{"formula": "Si_C defect near the SiO2/4H-SiC(11-20) interface after nitridation of the SiO2", "case": "in 4H-SiC, 6.8 Å from interface 2, site coordinated by 4 Si", "xc": "DFT-r2SCAN", "remark": "one site in one model; shallow levels aren't counted", "stable charge state q at E_F = E_V (4H-SiC) [e]": 1, "stable charge state at the CBM of 4H-SiC [e]": 0.00}
{"formula": "a C dangling bond (backed by three Si) with added Cl near the interface of Al2O3 on 4H-SiC(0001)", "case": "1.0 Å into the 4H-SiC from interface 2, the C face, (000-1), of 4H-SiC against Al2O3", "xc": "DFT-HSE06", "remark": "one site in one model; shallow levels aren't counted; a lower structure may be missing; includes a wider rearrangement of the stack; involves a charge that breaks a bond of the interface's own; the carrier is trapped on other atoms nearby", "stable charge state q at E_F = E_V (4H-SiC) [e]": 0.00, "stable charge state at the CBM of 4H-SiC [e]": -2}